A Ga atom (neighbours O at 1.80, 1.84 and 1.87 Å; H at 1.72 Å; nearest metal In at 3.15 Å; 1.72 Å from the defect) at an O vacancy holding one H (charge -1; as H on metal; the missing O was bonded to 2 In, 1 Ga and 1 Zn; nearest metals Zn at 1.9 Å, Ga at 2.0 Å, In at 2.6 Å, In at 2.8 Å and Ga at 3.2 Å) in low-density a-InGaZnO4 (ρ = 5.53 g/cm³) was studied in HSE06 on r2SCAN geometries (remark: such values missed their lab check; a learned potential made the glass; metals trap two of the electrons, and in HSE06 such forms are almost never as stable as charge +1), where its quadrupole coupling C_Q of ⁷¹Ga equals -25.0 MHz and its field-gradient asymmetry η equals 0.64.